DFT-r2SCAN run on GaAs in F-43m, ordered alloy with Mn on 1 of 8 Ga sites, neutral Ga7MnAs8 cell of symmetry F-43m, in shear on (111) along [11-2], other stresses relaxed finished: true shear stress at a shear strain of 1.4% = 0.41 GPa, true shear stress at a shear strain of 3.5% = 0.96 GPa, true shear stress at a shear strain of 7% = 1.80 GPa, true shear stress at a shear strain of 10.5% = 2.56 GPa, true shear stress at a shear strain of 14% = 3.27 GPa, true shear stress at a shear strain of 17.5% = 3.89 GPa
DFT-r2SCAN run on InAs in F-43m, sheared along [11-2] on the (111) plane with hydrostatic pressure held at 8 GPa, remaining stresses relaxed, stress and strain referenced to the hydrostatically compressed crystal finished: true shear stress at a shear strain of 21% = 2.30 GPa, true shear stress at a shear strain of 24.5% = 2.38 GPa, true shear stress at a shear strain of 26.2% = 2.39 GPa, true shear stress at a shear strain of 28% = 2.38 GPa, true shear stress at a shear strain of 31.5% = 2.30 GPa
RPBE run on Ge in Fd-3m, ordered alloy with B substituting for 1 of 16 Ge atoms, neutral Ge15B supercell, space group F-43m, (111)[11-2] shear, all other stress components relaxed finished: true shear stress at a shear strain of 21% = 5.23 GPa, true shear stress at a shear strain of 24.5% = 5.42 GPa, true shear stress at a shear strain of 28% = 5.33 GPa, true shear stress at a shear strain of 31.5% = 5.14 GPa
DFT-r2SCAN run on BAs in F-43m, under a constant hydrostatic tension of 2 GPa, in shear on (111) along [11-2], other stresses relaxed, stress and strain counted from the hydrostatic state finished: true shear stress at a shear strain of 1.4% = 1.66 GPa, true shear stress at a shear strain of 3.5% = 4.04 GPa, true shear stress at a shear strain of 7% = 7.70 GPa, true shear stress at a shear strain of 10.5% = 10.9 GPa, true shear stress at a shear strain of 14% = 13.5 GPa, true shear stress at a shear strain of 17.5% = 15.5 GPa
DFT-PBEsol run on InSb in F-43m, in shear on (111) along [1-10], other stresses relaxed finished: true shear stress at a shear strain of 1.4% = 0.22 GPa, true shear stress at a shear strain of 3.5% = 0.58 GPa, true shear stress at a shear strain of 7% = 1.13 GPa, true shear stress at a shear strain of 10.5% = 1.63 GPa, true shear stress at a shear strain of 14% = 2.05 GPa, true shear stress at a shear strain of 17.5% = 2.38 GPa
DFT-PBEsol run on IrO2 in P42/mnm, rutile-type structure, shear on (001) along [010], other stresses relaxed finished: true shear stress at a shear strain of 21% = 23.6 GPa, true shear stress at a shear strain of 24.5% = 27.5 GPa, true shear stress at a shear strain of 28% = 31.1 GPa, true shear stress at a shear strain of 31.5% = 34.1 GPa, true shear stress at a shear strain of 34% = 35.2 GPa, true shear stress at a shear strain of 35% = 35.2 GPa
DFT-PBEsol run on TiO2 in P42/mnm, rutile-type structure, in shear on (010) along [001], other stresses relaxed (remark: past the first instability in r2SCAN) finished: true shear stress at a shear strain of 3.5% = 4.18 GPa, true shear stress at a shear strain of 7% = 8.28 GPa, true shear stress at a shear strain of 10.5% = 12.2 GPa, true shear stress at a shear strain of 14% = 15.9 GPa, true shear stress at a shear strain of 17.5% = 19.3 GPa, true shear stress at a shear strain of 21% = 22.2 GPa
DFT-r2SCAN run on Fe in Im-3m, sheared along [11-1] on (123), cell otherwise free to relax (remark: functionals differ widely for this metal) finished: true shear stress at a shear strain of 19.2% = 7.55 GPa, true shear stress at a shear strain of 21% = 6.56 GPa
DFT-r2SCAN run on Co in P63/mmc, sheared along [1-100] on (0001), cell otherwise free to relax finished: true shear stress at a shear strain of 1.4% = 1.29 GPa, true shear stress at a shear strain of 2.4% = 1.55 GPa, true shear stress at a shear strain of 3.5% = 2.12 GPa, true shear stress at a shear strain of 5.2% = 2.93 GPa, true shear stress at a shear strain of 6.1% = 3.27 GPa, true shear stress at a shear strain of 7% = 3.54 GPa
RPBE run on Ag in Fm-3m, sheared along [110] on (001), cell otherwise free to relax finished: true shear stress at a shear strain of 1.4% = 0.47 GPa, true shear stress at a shear strain of 3.5% = 1.15 GPa, true shear stress at a shear strain of 7% = 2.21 GPa, true shear stress at a shear strain of 10.5% = 2.97 GPa
DFT-r2SCAN run on HfN in Fm-3m, in shear on (111) along [11-2], other stresses relaxed finished: true shear stress at a shear strain of 21% = 34.0 GPa, true shear stress at a shear strain of 24.5% = 37.2 GPa
DFT-r2SCAN run on CuAl2 in I4/mcm, C16 crystal, shear plane (110), shear direction [1-11], cell otherwise free to relax finished: true shear stress at a shear strain of 18.4% = 6.80 GPa, true shear stress at a shear strain of 19.2% = 6.72 GPa, true shear stress at a shear strain of 21% = 6.65 GPa, true shear stress at a shear strain of 22.8% = 6.73 GPa, true shear stress at a shear strain of 24.5% = 6.81 GPa